DFT results

| Crystal | Case | Theory | Remark | Result |
|---|---|---|---|---|
| oxidation of the In–N bond in the InN cluster model InCl2(H2O)-NH2 by Br2 in aqueous solution | 1 M etchant, +3 explicit H2O, multi-step oxidation | ωB97M-V/C-PCM//B3LYP-D4 | this method missed its lab check; no saddle was found, so a constrained structure stands in for it; includes the metal's uptake of water; the metal may hold too few waters | ΔG of TS1 for N-Br bond formation at 25 °C with respect to the separate reactants 58.9 kJ/mol; ΔG‡ of TS2 (Br–Br scission, 25 °C) measured from the separated reactants -11.7 kJ/mol |
| aqueous-phase hydrolysis of the Si-O linkage by H3O⁺ in the Si(OH)3-OSi(OH)3 cluster representing SiO2 | associative pathway, 6 additional explicit waters, etchant concentration 1 mol/L | r²SCAN-D4/SMD//B3LYP-D4 | this method missed its lab check; in ωB97M-V/SMD it lies below a neighboring minimum, so is no barrier from that side; probably too high, as the hydronium must stay beside the bond | ΔG of TS1 for Si-O bond formation at 25 °C with respect to the separate reactants 51.9 kJ/mol |
| splitting of the silicon–nitrogen bond of SiF2-NH in the SiF2NH(SiH2NH) ring, a molecular model of silicon nitride, on reaction with H3PO4 in water | associative pathway, 3 additional explicit waters, etchant concentration 1 mol/L | r²SCAN-D4/SMD//B3LYP-D4 | this method missed its lab check; no saddle was found, so a constrained structure stands in for it | ΔG of TS1 for Si-O bond formation at 25 °C with respect to the separate reactants 29.1 kJ/mol |
| silicon nitride wet-etch step in which H2O cleaves the Si-N bond of the model cluster SiF3-N(SiH3)2 in aqueous solution | model with 4 extra explicit waters, reacting associatively in pure water | LC-ωPBE-D3(BJ)/SMD//B3LYP-D4 | this method missed its lab check; no saddle was found, so a constrained structure stands in for it | ΔG of TS1 for Si-O bond formation at 25 °C with respect to the separate reactants 33.7 kJ/mol |
| aqueous In(OH)2(H2O)-AsH2 + H2SO4 reaction (In–As cleavage, InAs cluster model) | 1 M pre-complexed etchant, +3 explicit H2O, new metal-ligand bond forms first | ωB97M-V/C-PCM//B3LYP-D4 | this method missed its lab check; the vibrations don't confirm a saddle; includes the metal's uptake of water; the metal may hold too few waters | ΔG of TS1 for In-O bond formation at 25 °C with respect to the separate reactants -88.4 kJ/mol |
| HF2⁻-mediated Si–O bond scission in the SiO2 model cluster SiF3-OSi(OH)3 in water | associative pathway, 2 additional explicit waters, etchant concentration 1 mol/L | LC-ωPBE-D3(BJ)/SMD//B3LYP-D4 | this method missed its lab check; the vibrations don't confirm a saddle | ΔG of TS1 for Si-F bond formation at 25 °C with respect to the separate reactants 14.4 kJ/mol |
| the aqueous cleavage of the Si-N bond of SiF3-NHBH2 (a cluster model of SiBN) by F⁻ | 3 further explicit waters, etchant at 1 mol/L, associative path | ωB97M-V/SMD//B3LYP-D4 | this method missed its lab check; no saddle was found, so a constrained structure stands in for it | ΔG of TS1 for Si-F bond formation at 25 °C with respect to the separate reactants 22.1 kJ/mol |
| aqueous Si-Si bond oxidation reaction Si(SiH3)(OH)2-SiH3 + H2O2 (cluster model of silicon) | 1 M etchant, +4 explicit H2O, multi-step oxidation | ωB97M-V/SMD//B3LYP-D4 | this method missed its lab check; in ωB97M-V/SMD it lies below a neighboring minimum, so is no barrier from that side | Gibbs free energy of the first transition state (Si-O bond formation and H transfer) relative to the separated reactants at 25 °C 66.7 kJ/mol |
| aqueous cleavage of the In-O bond of In(OH)2(H2O)-OZn(OH)(H2O)2 (a cluster model of an oxide of In, Ga, Zn or Sn, such as IGZO or ITO) by F⁻ | 3 additional explicit waters, etchant concentration 1 mol/L, via initial coordination of the entering group to the metal | r²SCAN-D4/SMD//B3LYP-D4 | this method missed its lab check; includes the metal's uptake of water; the metal may hold too few waters; forms with a further bridge, which can be much lower, were left out | ΔG of TS1 for In-F bond formation at 25 °C with respect to the separate reactants 5.2 kJ/mol; ΔG for forming the first intermediate, with the bond unbroken and a new non-water ligand on the metal, from the separate reactants at 25 °C -26.1 kJ/mol; ΔG‡ of TS2 (2 H transfers) measured from the separated reactants at 25 °C -4.8 kJ/mol; ΔG(IM2) relative to isolated reactants (bond unbroken, new metal-bound group other than H₂O, T = 25 °C) -1.5 kJ/mol; Gibbs free energy change from the isolated reactants to transition state 3 (indium–oxygen bond scission) at 25 °C 6.3 kJ/mol |
| the aqueous cleavage of the Si-As bond of SiF3-AsH2 (a cluster model of arsenic-doped silicon) by HF | 3 further explicit waters, etchant at 1 mol/L, associative path | LC-ωPBE-D3(BJ)/SMD//B3LYP-D4 | this method missed its lab check; in ωB97M-V/SMD it lies below a neighboring minimum, so is no barrier from that side | Gibbs free energy of the first transition state (Si-F bond formation and H transfer) relative to the separated reactants at 25 °C 34.5 kJ/mol |
| aqueous cleavage of the Si-H bond of SiF3-H by OH⁻ with N(CH3)4⁺ | 3 additional explicit water molecules, 1 M preassociated etchant, associative pathway | r²SCAN-D4/SMD//B3LYP-D4 | this method missed its lab check; no saddle was found, so a constrained structure stands in for it | ΔG of TS1 for Si-O bond formation at 25 °C with respect to the separate reactants 23.5 kJ/mol |
| the aqueous oxidation of the Si-Si bond of Si(SiH3)F2-SiH3 (a cluster model of silicon) by HO2⁻ | 2 further explicit waters, etchant at 1 mol/L, multistep oxidation | ωB97M-V/C-PCM//B3LYP-D4 | this method missed its lab check; in ωB97M-V/SMD it lies below a neighboring minimum, so is no barrier from that side | ΔG of TS1 for Si-O bond formation at 25 °C with respect to the separate reactants 16.5 kJ/mol |